Relaxed structures from a DFT study of Sb on Si's site near the interface of SiO2 on Si0.75Ge0.25(001) strained to Si

They can include metastable forms and reference structures, such as a clean host or a free molecule. Learned potentials proposed many of the starting structures, and made any amorphous part.

A periodic cell (Ge40H12O138SbSi225, charge +1), relaxed in HSE06:
416
Lattice="10.8886 10.8886 0 -10.8886 10.8886 0 0.5327 0.1803 30.2467" pbc="T T T"
O -8.056 8.198 0.187
O 2.832 8.194 0.167
O -2.547 2.705 0.275
O -2.548 13.601 0.277
Si 1.675 7.099 0.604
Si 3.956 9.312 0.636
Si -6.463 15.017 0.629
Si 4.427 15.002 0.647
Si 1.68 17.987 0.619
Si 1.29 1.283 0.731
Si -6.937 9.32 0.655
Si 1.296 12.16 0.716
Si -3.421 7.376 0.785
Si -1.729 9.107 0.761
Si 7.266 12.444 0.77
Si -3.623 12.454 0.778
Si -3.418 18.261 0.785
Si -1.726 19.99 0.763
Si -1.439 3.779 0.857
Si -1.432 14.667 0.86
Si 2.84 5.425 1.854
Si 2.842 16.307 1.862
Si -2.561 5.521 1.99
Si -5.292 8.204 1.962
Si 0.109 8.202 1.973
Si 5.598 8.202 1.954
Si -8.059 10.924 1.988
Si 2.839 10.919 1.973
Si -2.556 16.409 1.991
Si 0.108 19.089 1.982
Si 8.311 10.847 2.105
Si -2.579 10.851 2.108
Si 5.695 13.644 2.059
Si -5.201 13.657 2.052
Si 0.071 2.623 2.192
Si 0.072 13.495 2.185
Si 1.525 4.082 3.322
Si -6.672 6.781 3.271
Si 4.218 6.784 3.265
Si 1.487 9.551 3.341
Si -6.67 12.3 3.325
Si 4.22 12.29 3.323
Si 1.523 14.958 3.319
Si -3.885 4.143 3.402
Si -1.177 6.81 3.38
Si -9.409 9.551 3.354
Si -4.019 9.554 3.415
Si 6.868 9.552 3.41
Si -3.886 15.036 3.401
Si -1.179 17.696 3.385
Si -1.259 12.174 3.523
Si 9.628 12.176 3.52
Si -8.009 8.173 4.664
Si -2.578 8.19 4.715
Si 2.882 8.177 4.659
Si 2.887 13.646 4.714
Si -8.003 13.654 4.718
Ge -5.343 16.343 4.743
Ge 5.545 16.336 4.745
Si -2.582 19.078 4.715
Si -2.57 2.757 4.784
Ge 0.157 5.419 4.759
Ge 0.144 10.824 4.833
Ge -5.37 10.921 4.783
Ge 5.519 10.915 4.782
Si -2.569 13.648 4.781
Ge 0.157 16.299 4.756
Ge 0.133 21.715 4.841
Ge -3.935 6.838 6.144
Ge 1.546 6.841 6.13
Si -6.722 9.509 6.133
Si 4.165 9.509 6.134
Ge -3.938 17.733 6.149
Ge 1.542 17.72 6.132
Si -1.215 4.068 6.17
Si -1.258 9.485 6.181
Ge -9.365 12.29 6.152
Ge -3.951 12.303 6.174
Ge 1.528 12.286 6.153
Ge 6.933 12.299 6.174
Si -6.687 14.979 6.152
Si -1.215 14.954 6.172
Si 4.2 14.968 6.15
Si -1.271 20.373 6.187
Si -2.574 5.429 7.519
Si 2.881 5.457 7.538
Si -5.336 8.2 7.519
Si 0.126 8.162 7.529
Si 5.547 8.206 7.527
Si -8.034 10.876 7.525
Si -2.573 10.893 7.531
Si 2.856 10.874 7.532
Si 8.297 10.888 7.542
Si 5.548 13.647 7.546
Si -5.333 13.659 7.542
Si -2.573 16.322 7.517
Si 2.88 16.333 7.537
Si 0.118 19.046 7.525
Si 0.128 2.738 7.555
Si 0.133 13.623 7.554
Si 1.52 4.084 8.88
Si -1.229 6.8 8.87
Si 4.204 6.848 8.906
Si -3.943 9.534 8.865
Si 1.486 9.521 8.883
Si 6.92 9.541 8.892
Si -6.698 12.282 8.852
Si -1.247 12.274 8.908
Si 4.185 12.274 8.871
Si 9.632 12.271 8.903
Si -3.93 14.98 8.891
Si 1.523 14.963 8.888
Si 6.952 14.969 8.886
Si -1.235 17.689 8.875
Si 4.21 17.724 8.893
Si 1.484 20.404 8.87
Si -2.58 8.168 10.212
Ge -5.326 10.924 10.219
Si -8.005 13.641 10.248
Si -2.593 19.056 10.217
Ge 0.119 5.415 10.265
Si 2.847 8.209 10.28
Ge 0.111 10.874 10.283
Ge 5.527 10.915 10.273
Si 2.881 13.63 10.272
Si 8.287 13.632 10.288
Si -2.583 13.651 10.29
Ge -5.311 16.341 10.276
Ge 0.127 16.309 10.263
Ge 5.577 16.329 10.273
Si 2.855 19.091 10.257
Ge 0.108 21.758 10.267
Si -1.287 9.492 11.636
Si 9.598 9.491 11.626
Si -6.677 9.572 11.608
Ge -9.36 12.275 11.642
Si -1.244 4.067 11.677
Si 4.216 4.081 11.67
Ge -3.899 6.822 11.67
Ge 1.502 6.811 11.679
Ge 6.971 6.842 11.692
Si 4.156 9.579 11.686
Ge -3.993 12.311 11.686
Ge 1.52 12.274 11.68
Ge 6.881 12.309 11.718
Si -1.229 14.977 11.695
Si 4.221 14.961 11.681
Ge 1.521 17.694 11.673
Si -5.319 8.235 12.948
Si 0.116 2.705 13.015
Si 0.04 8.133 13.018
Si 5.537 8.231 13.002
Si -2.66 10.84 12.98
Si 8.223 10.816 12.989
Si -7.958 10.934 13.024
Si 0.134 13.628 13.05
Si 0.069 19.044 12.993
Si -2.556 5.425 13.083
Si 2.889 5.42 13.052
Si 2.847 10.922 13.132
Si -5.355 13.682 13.132
Si -2.546 16.349 13.091
Si 2.919 16.324 13.063
Si 5.521 13.683 13.174
Si 1.541 20.366 14.203
Si 1.407 9.475 14.326
Si -1.299 12.206 14.26
Si 9.597 12.167 14.257
Si 4.302 17.773 14.332
Si 1.503 4.049 14.364
Si 4.228 6.881 14.359
Si -4.009 9.519 14.385
Si 6.843 9.543 14.428
Si 1.545 14.961 14.403
Si -1.263 6.811 14.478
Si -6.71 12.318 14.514
Si -3.901 15.011 14.466
Si 6.981 15.02 14.501
Si -1.228 17.735 14.477
Si 4.141 12.334 14.568
Si 0.219 21.744 15.464
Si -0.008 10.799 15.601
Si 2.859 19.078 15.624
Si 2.775 8.159 15.689
Si 8.37 13.528 15.707
Si -2.541 13.556 15.73
Ge 0.17 5.408 15.786
Ge 5.695 5.639 15.808
Ge -5.105 5.757 15.839
Si -2.637 8.224 15.789
Si 8.263 8.243 15.792
Ge -5.326 10.896 15.839
Ge 0.206 16.352 15.795
Si 2.935 2.94 15.877
Ge 5.542 10.935 15.902
Si 2.987 13.894 15.966
O 1.126 1.123 16.157
O 0.997 11.869 16.329
O -0.268 20.918 16.78
Si -0.846 3.643 16.993
Si 4.081 4.545 17.035
Si -0.862 14.603 16.989
Si 1.766 6.584 17.092
Si -6.931 9.622 17.074
Si 3.946 9.588 17.086
Si -1.494 9.767 17.072
Si -3.649 12.014 17.115
Si 4.184 15.54 17.074
Si 1.83 17.558 17.052
Si 7.241 12.08 17.156
Si 0.807 2.074 17.45
O 2.305 2.71 17.447
Ge 6.839 7.169 17.357
Si 9.193 9.62 17.393
Ge -3.959 7.209 17.512
Si 0.758 12.979 17.482
O 2.268 13.581 17.468
O 2.986 5.624 17.611
O -2.554 10.906 17.624
O 3.008 16.563 17.609
H -7.885 10.562 17.72
O 8.27 10.924 17.7
H 3.031 10.488 17.841
H -1.306 4.041 18.332
O -6.109 14.713 18.316
H -1.345 15.102 18.311
O 1.162 18.351 18.311
O 1.078 7.241 18.409
O -0.918 8.983 18.389
O -4.26 12.776 18.429
O 6.726 12.961 18.424
O 4.97 14.941 18.366
Si -5.572 8.587 18.626
Si 5.325 8.559 18.634
O 0.38 1.236 18.767
O 0.263 12.193 18.8
O -1.424 19.723 18.787
Si -4.861 14.101 19.095
Si 6.269 14.352 19.111
O -3.686 15.24 19.148
O -3.378 4.511 19.153
O -1.305 6.447 19.189
Si -0.273 7.705 19.152
Si -2.881 6.051 19.398
O 5.889 9.868 19.443
Si -3.336 16.767 19.372
Sb -0.39 18.202 19.441
O -5.021 9.883 19.486
O -6.121 7.536 19.767
O 4.878 7.485 19.802
Si 0.034 1.313 20.345
Si 0.004 12.198 20.39
O 0.149 8.201 20.63
O -5.287 13.863 20.605
O 5.802 14.048 20.609
O 9.332 12.062 20.675
O -1.582 12.149 20.759
O 0.55 2.746 20.851
O 0.649 13.564 20.929
O -3.166 17.089 20.941
O 0.447 19.165 20.866
O -3.097 6.321 20.996
Si -5.269 10.384 21.011
Si 5.658 10.426 20.956
O 0.671 10.841 20.98
O 4.688 11.705 21.041
O -10.121 10.951 21.081
O -6.365 11.559 21.168
O 3.236 13.86 21.301
O 3.095 2.844 21.432
Si -6.273 7.626 21.381
Si 4.609 7.682 21.402
O 7.094 10.825 21.529
Si 4.711 13.262 21.492
O 1.61 5.031 21.596
Si 0.013 9.49 21.595
O -3.879 10.972 21.553
Si -6.331 13.119 21.581
O 1.589 15.911 21.647
O 3.086 7.286 21.714
O 3.086 18.166 21.738
Si 1.635 3.414 21.832
O -5.834 9.116 21.845
O 4.952 9.216 21.779
O -1.571 9.758 21.819
Si -2.324 11.189 21.846
Si 8.627 11.158 21.831
Si 1.768 14.286 21.834
Si 0.179 20.487 21.753
O 9.461 9.775 21.925
O -5.348 6.573 22.168
O 5.577 6.703 22.239
Si -3.835 6.082 22.424
Si 2.343 6.112 22.545
Si -3.861 16.941 22.454
Si 2.331 17.018 22.578
O -3.839 4.529 22.899
O -3.952 15.384 22.863
O 0.738 9.205 22.997
O 5.23 13.436 23.012
O -5.727 13.365 23.06
O 8.693 11.918 23.244
O 0.86 20.257 23.195
O 1.2 3.002 23.325
O 3.466 5.27 23.345
O -2.173 11.856 23.298
O 1.472 13.789 23.334
O 3.431 16.171 23.396
O 1.358 6.754 23.635
O -3.19 6.963 23.618
O 1.324 17.692 23.63
O -3.071 17.781 23.567
Si -4.729 14.349 23.864
Si 6.223 14.398 23.859
H 1.691 3.329 24.083
H 1.939 14.172 24.082
Si 0.65 8.102 24.17
Si 0.691 19.041 24.248
O -0.87 7.742 24.477
O -0.858 18.732 24.486
Si 8.094 12.106 24.726
O -3.705 13.44 24.706
O 7.189 13.446 24.73
Si -2.802 12.097 24.757
Si 3.895 5.131 24.887
Si -2.302 7.221 24.948
O -5.581 15.247 24.9
O 5.344 15.281 24.89
Si 3.918 16.022 24.917
Si -2.256 18.119 24.937
O 7.215 10.792 25.134
O -3.693 10.803 25.18
O 2.712 4.237 25.542
O 4.051 6.586 25.55
O 1.347 8.668 25.49
O 2.759 15.093 25.573
O 4.043 17.467 25.606
O 1.367 19.451 25.633
O 9.344 12.327 25.723
O -2.076 16.727 25.748
O -2.152 5.822 25.759
O -1.565 12.353 25.758
O 7.924 8.347 25.872
O -2.915 8.374 25.913
O -5.43 8.818 25.972
O 5.431 8.843 25.954
Si 6.881 9.561 26.143
H -8.055 10.579 26.097
H 2.828 10.625 26.094
Si -3.993 9.554 26.178
O 0.778 2.678 26.398
O 0.768 13.583 26.414
Si -6.322 7.661 26.691
Si 4.534 7.673 26.651
Si -8.715 9.432 26.731
Si 2.134 9.462 26.657
Si -0.72 2.227 26.86
Si 2.043 3.57 26.855
Si -0.728 13.138 26.887
Si 2.043 14.458 26.874
O -1.513 3.605 27.2
Si -1.897 5.183 27.225
O -1.518 14.518 27.228
Si -1.888 16.1 27.232
O -7.593 8.417 27.347
O 3.23 8.409 27.265
O -7.736 13.523 27.55
O 6.93 10.195 27.638
O 3.13 13.514 27.596
O -3.962 10.185 27.674
O -5.561 15.046 27.653
O 5.315 15.038 27.669
O 1.638 4.764 27.848
O -5.454 6.826 27.78
O 5.383 6.84 27.759
O 1.084 9.973 27.777
O 1.634 15.672 27.842
O 1.141 20.869 27.847
O -0.682 6.021 27.921
O -5.503 12.347 28
O 5.377 12.34 27.998
O -3.276 16.299 28.023
O -0.686 16.932 27.954
O -3.258 5.35 28.07
O -0.547 12.083 28.107
O 10.347 12.061 28.082
Si -6.299 13.727 28.253
Si 4.582 13.716 28.271
Si 6.051 16.326 28.346
Si -4.854 16.353 28.323
Si -4.722 11.132 28.745
Si 6.171 11.125 28.728
Si 0.591 5.533 28.802
Si 0.133 10.778 28.805
Si 11.024 10.781 28.825
Si 0.597 16.431 28.814
O 9.927 9.746 29.429
O -0.963 9.755 29.43
O 1.401 6.732 29.52
O 5.133 10.191 29.547
O 1.409 17.625 29.533
H -3.169 7.314 29.6
O -5.769 10.215 29.57
H -3.164 18.201 29.598
O -3.65 11.836 29.717
O 7.241 11.827 29.706
O -6.48 14.048 29.83
O 0.021 4.481 29.873
O 4.419 14.028 29.851
O 0.035 15.367 29.879
O 5.796 16.247 29.95
O -5.096 16.264 29.928
H 2.382 2.381 29.984
H 2.376 13.286 29.991
O 0.965 11.247 30.102
O -9.974 11.276 30.144

A periodic cell (Ge40H12O138SbSi225, net moment 1 μB), relaxed in HSE06:
416
Lattice="10.8886 10.8886 0 -10.8886 10.8886 0 0.5327 0.1803 30.2467" pbc="T T T"
O -8.054 8.195 0.187
O 2.832 8.195 0.162
O -2.547 2.703 0.272
O -2.549 13.6 0.279
Si 1.677 7.098 0.6
Si 3.957 9.313 0.629
Si -6.452 15.02 0.624
Si 4.427 14.997 0.65
Si 1.681 17.984 0.619
Si -6.937 9.32 0.654
Si -9.594 12.163 0.725
Si 1.29 12.172 0.721
Si -3.42 7.375 0.783
Si -1.728 9.109 0.757
Si 7.267 12.441 0.767
Si -3.624 12.453 0.78
Si -3.417 18.26 0.785
Si -1.725 19.99 0.763
Si -1.436 3.776 0.854
Si -1.435 14.668 0.862
Si 2.846 5.426 1.849
Si 2.841 16.304 1.863
Si -2.559 5.519 1.987
Si -5.291 8.203 1.96
Si 0.109 8.2 1.969
Si 5.597 8.203 1.951
Si -8.059 10.919 1.99
Si 2.836 10.919 1.967
Si -2.559 16.408 1.994
Si 0.108 19.086 1.981
Si -2.579 10.849 2.109
Si 8.311 10.846 2.105
Si 5.696 13.64 2.059
Si -5.202 13.656 2.054
Si 0.072 2.616 2.187
Si 0.068 13.5 2.192
Si 1.529 4.077 3.314
Si -6.671 6.779 3.27
Si 4.218 6.784 3.265
Si 1.487 9.549 3.339
Si -6.67 12.297 3.326
Si 4.218 12.287 3.322
Si 1.522 14.96 3.324
Si -3.884 4.141 3.401
Si -1.177 6.808 3.377
Si -9.409 9.547 3.356
Si -4.019 9.552 3.415
Si 6.867 9.551 3.409
Si -3.888 15.034 3.404
Si -1.179 17.695 3.387
Si -1.261 12.173 3.526
Si 9.629 12.174 3.519
Si -8.009 8.169 4.666
Si -2.578 8.186 4.715
Si 2.881 8.175 4.658
Si 2.886 13.643 4.715
Si -8.004 13.652 4.717
Ge -5.345 16.342 4.746
Ge 5.545 16.333 4.745
Si -2.584 19.076 4.716
Si -2.57 2.754 4.783
Ge 0.159 5.414 4.753
Ge 0.144 10.821 4.834
Ge -5.37 10.917 4.784
Ge 5.517 10.912 4.782
Si -2.571 13.645 4.785
Ge 0.155 16.299 4.761
Ge 0.132 21.711 4.842
Ge -3.936 6.836 6.144
Ge 1.546 6.836 6.129
Si -6.722 9.505 6.133
Si 4.165 9.506 6.136
Ge 1.542 17.718 6.136
Si -1.214 4.064 6.168
Si -1.259 9.481 6.183
Ge -9.365 12.286 6.152
Ge -3.953 12.299 6.178
Ge 1.528 12.283 6.155
Ge 6.933 12.296 6.175
Si -6.688 14.976 6.153
Si -1.216 14.951 6.176
Si 4.199 14.965 6.152
Ge -3.939 17.731 6.151
Si -1.273 20.37 6.189
Si -2.574 5.425 7.517
Si 2.879 5.452 7.54
Si -5.338 8.197 7.521
Si 0.124 8.155 7.529
Si 5.545 8.202 7.53
Si -8.035 10.872 7.526
Si -2.575 10.888 7.536
Si 2.856 10.871 7.533
Si 8.295 10.883 7.545
Si 5.547 13.643 7.547
Si -5.336 13.656 7.546
Si -2.575 16.319 7.521
Si 2.878 16.329 7.54
Si 0.116 19.043 7.529
Si 0.127 2.733 7.555
Si 0.132 13.62 7.558
Si 1.518 4.078 8.882
Si -1.232 6.793 8.871
Si 4.204 6.843 8.908
Si -3.947 9.53 8.87
Si 1.486 9.515 8.882
Si 6.919 9.537 8.897
Si -6.701 12.277 8.855
Si -1.249 12.27 8.912
Si 4.186 12.27 8.874
Si 9.632 12.266 8.906
Si -3.933 14.977 8.894
Si 1.52 14.96 8.894
Si 6.954 14.963 8.886
Si -1.238 17.686 8.88
Si 4.207 17.72 8.897
Si 1.483 20.401 8.873
Si -2.583 8.161 10.215
Ge -5.331 10.92 10.226
Si -2.596 19.051 10.225
Ge 0.114 5.407 10.266
Si 2.847 8.205 10.281
Ge 0.111 10.866 10.284
Ge 5.528 10.914 10.278
Si -8.007 13.635 10.253
Si -2.586 13.647 10.293
Si 2.879 13.624 10.274
Si 8.287 13.626 10.291
Ge -5.312 16.338 10.282
Ge 0.123 16.304 10.27
Ge 5.578 16.323 10.271
Si 2.85 19.086 10.262
Ge 0.106 21.752 10.272
Si -1.29 9.486 11.637
Si 9.598 9.485 11.633
Si -6.685 9.567 11.614
Ge -9.362 12.268 11.648
Si -1.242 4.055 11.685
Si 4.213 4.075 11.673
Ge -3.899 6.813 11.674
Ge 1.498 6.803 11.674
Ge 6.967 6.838 11.702
Si 4.158 9.574 11.687
Ge -3.997 12.311 11.69
Ge 1.518 12.266 11.682
Ge 6.888 12.302 11.725
Si -1.238 14.976 11.702
Si 4.224 14.955 11.68
Ge 1.513 17.692 11.682
Si -5.323 8.226 12.948
Si 0.115 2.693 13.029
Si 2.886 5.42 13.049
Si 0.038 8.124 13.015
Si 5.536 8.233 13.009
Si -2.662 10.836 12.98
Si 8.223 10.806 13.001
Si -7.968 10.924 13.036
Si 0.127 13.618 13.047
Si 0.055 19.033 13.009
Si -2.557 5.413 13.088
Si 2.847 10.915 13.135
Si -5.355 13.682 13.139
Si -2.553 16.344 13.106
Si 2.919 16.315 13.057
Si 5.524 13.678 13.175
Si 1.53 20.355 14.219
Si 1.404 9.464 14.324
Si 9.603 12.148 14.275
Si -1.311 12.207 14.268
Si 4.296 17.766 14.331
Si 1.509 4.043 14.366
Si 4.226 6.872 14.354
Si -4.013 9.514 14.382
Si 6.861 9.522 14.443
Si 1.542 14.951 14.392
Si -1.26 6.8 14.48
Si -6.713 12.314 14.515
Si -3.924 15.024 14.485
Si 6.986 15.006 14.512
Si -1.254 17.742 14.502
Si 4.153 12.324 14.567
Si 0.21 21.718 15.504
Si -0.013 10.791 15.595
Si 2.845 19.053 15.631
Si 2.782 8.161 15.685
Si 8.375 13.51 15.724
Si -2.558 13.556 15.738
Ge 0.175 5.399 15.791
Ge 5.704 5.691 15.817
Ge -5.109 5.751 15.836
Si -2.636 8.22 15.781
Si 8.217 8.209 15.849
Ge -5.331 10.887 15.838
Ge 0.199 16.334 15.775
Si 2.959 2.954 15.88
Ge 5.553 10.924 15.9
Si 2.988 13.883 15.951
O 1.125 1.092 16.192
O 1.008 11.843 16.324
O -0.271 20.892 16.817
Si -0.833 3.627 17
Si 4.11 4.566 17.027
Si -0.854 14.587 16.974
Si 1.774 6.585 17.089
Si -6.941 9.608 17.066
Si 3.955 9.589 17.084
Si -1.501 9.765 17.069
Si -3.664 12.011 17.127
Si 4.179 15.53 17.066
Si 1.806 17.528 17.055
Si 7.253 12.051 17.174
O 2.325 2.708 17.44
Si 9.191 9.573 17.434
Si 0.832 2.067 17.469
Ge 6.877 7.084 17.458
Ge -3.962 7.212 17.503
Si 0.76 12.967 17.463
O 2.272 13.567 17.452
O 2.984 5.617 17.605
O -2.564 10.897 17.623
O 3.001 16.543 17.607
H -7.89 10.551 17.714
O 8.286 10.906 17.724
H 3.024 10.504 17.802
H -1.295 4.033 18.336
O -6.071 14.737 18.299
O 4.972 14.919 18.349
H -1.29 15.103 18.306
O 1.116 18.303 18.292
O 1.075 7.239 18.403
O -0.924 8.978 18.385
O -4.298 12.751 18.433
O 6.734 12.946 18.436
Si 5.339 8.542 18.607
Si -5.572 8.594 18.62
O 0.448 1.267 18.827
O 0.261 12.194 18.79
O -1.433 19.663 18.817
O -3.379 4.51 19.134
Si -0.276 7.698 19.145
Si -4.82 14.131 19.087
Si 6.272 14.344 19.101
O -3.599 15.179 19.121
O -1.31 6.44 19.179
Si -2.952 16.649 19.323
Si -2.886 6.049 19.383
O 5.93 9.859 19.405
O -5.043 9.902 19.477
Sb -0.258 18.325 19.655
O -6.088 7.533 19.769
O 4.761 7.557 19.787
Si 0.079 1.497 20.387
Si -0.007 12.193 20.376
O 0.133 8.19 20.629
O -5.284 13.895 20.594
O 5.804 14.07 20.607
O -1.594 12.153 20.746
O 9.378 12.195 20.689
O 0.765 19.633 20.668
O 0.538 2.99 20.761
Si 5.747 10.425 20.915
O 0.653 13.544 20.934
O -3.092 17.032 20.927
O -3.107 6.319 20.983
Si -5.304 10.42 20.993
O 0.648 10.83 20.964
O 4.76 11.695 21.027
O -6.391 11.603 21.147
O -10.031 11.298 21.311
O 3.246 13.812 21.304
O 3.082 2.914 21.402
Si -6.267 7.645 21.377
Si 4.654 7.722 21.396
O 7.192 10.849 21.448
O 1.686 5.183 21.548
O -3.907 10.991 21.545
Si 4.737 13.246 21.484
Si -0.017 9.486 21.58
Si -6.347 13.17 21.553
O 1.619 15.881 21.643
O 3.097 18.141 21.711
Si 1.65 3.568 21.773
O 3.132 7.43 21.828
O -5.881 9.154 21.827
O 5.1 9.226 21.795
O -1.605 9.755 21.787
Si -2.347 11.193 21.826
Si 8.701 11.219 21.802
Si 1.782 14.257 21.831
Si 0.345 20.717 21.767
O 9.605 9.88 21.881
O -5.331 6.628 22.201
O 5.6 6.672 22.164
Si -3.824 6.101 22.423
Si -3.829 16.92 22.381
Si 2.386 6.212 22.572
Si 2.339 17.007 22.562
O -3.846 4.551 22.904
O -3.94 15.375 22.86
O 0.69 9.222 22.995
O -5.763 13.396 23.045
O 5.247 13.436 23.007
O 8.701 11.934 23.243
O 0.931 20.32 23.221
O 1.161 3.171 23.258
O -2.182 11.843 23.286
O 1.486 13.772 23.336
O 3.477 5.314 23.357
O 3.432 16.183 23.41
O -3.086 17.772 23.54
O -3.14 6.972 23.606
O 1.299 17.716 23.559
O 1.37 6.793 23.672
Si -4.738 14.358 23.845
Si 6.228 14.405 23.856
H 1.686 3.423 24.022
H 1.956 14.161 24.079
Si 0.655 8.142 24.188
Si 0.688 19.064 24.209
O -0.872 18.78 24.41
O -0.85 7.764 24.552
Si -2.814 12.095 24.741
Si 8.096 12.116 24.719
O -3.733 13.423 24.688
O 7.2 13.463 24.73
Si 3.907 5.142 24.892
O -5.575 15.253 24.901
O 5.342 15.275 24.894
Si 3.92 16.021 24.926
Si -2.256 18.136 24.883
Si -2.291 7.224 24.96
O 7.208 10.807 25.128
O -3.692 10.794 25.178
O 2.718 4.24 25.534
O 1.376 8.752 25.476
O 4.051 6.586 25.581
O 2.759 15.092 25.579
O 4.046 17.464 25.619
O 1.346 19.394 25.63
O 9.343 12.326 25.726
O -1.576 12.364 25.742
O -2.034 16.761 25.723
O -2.156 5.817 25.763
O 7.928 8.358 25.837
O -2.935 8.362 25.925
O -5.443 8.825 25.983
O 5.432 8.849 25.961
Si 6.886 9.566 26.128
H -8.091 10.544 26.053
Si -4.001 9.554 26.18
H 2.869 10.673 26.152
O 0.779 2.678 26.39
O 0.768 13.576 26.41
Si -6.328 7.663 26.7
Si 4.535 7.684 26.664
Si -8.741 9.404 26.709
Si 2.156 9.502 26.672
Si 2.043 3.574 26.841
Si -0.718 2.227 26.858
Si -0.737 13.146 26.87
Si 2.041 14.452 26.875
O -1.509 3.604 27.205
Si -1.9 5.181 27.228
O -1.514 14.537 27.202
Si -1.878 16.122 27.203
O -7.609 8.411 27.346
O 3.233 8.427 27.275
O -7.736 13.531 27.547
O 6.94 10.197 27.629
O 3.129 13.509 27.599
O -3.965 10.19 27.676
O 5.307 15.041 27.671
O -5.559 15.056 27.651
O 1.63 4.766 27.834
O -5.458 6.831 27.792
O 5.382 6.856 27.781
O 1.09 9.997 27.787
O 1.629 15.663 27.846
O 1.121 20.855 27.824
O -0.689 6.022 27.928
O 5.381 12.341 27.994
O -5.504 12.354 28
O -3.274 16.319 27.985
O -0.683 16.94 27.954
O -3.264 5.346 28.071
O -0.566 12.092 28.096
O 10.353 12.064 28.082
Si -6.299 13.737 28.248
Si 4.581 13.714 28.27
Si 6.046 16.327 28.35
Si -4.845 16.362 28.316
Si -4.726 11.137 28.745
Si 6.177 11.123 28.719
Si 0.591 5.531 28.798
Si 0.123 10.797 28.803
Si 11.025 10.776 28.815
Si 0.594 16.43 28.814
O 9.925 9.749 29.43
O -0.966 9.764 29.426
O 1.403 6.728 29.517
O 5.139 10.189 29.54
O 1.412 17.621 29.532
H -3.17 7.313 29.597
O -5.774 10.22 29.569
H -3.157 18.198 29.598
O -3.654 11.838 29.719
O 7.244 11.824 29.702
O -6.479 14.057 29.826
O 0.027 4.476 29.871
O 4.422 14.022 29.852
O 0.029 15.37 29.88
O -5.068 16.256 29.925
H 2.392 2.378 29.987
H 2.375 13.299 30
O 5.794 16.244 29.953
O -9.954 11.263 30.126
O 0.944 11.276 30.104
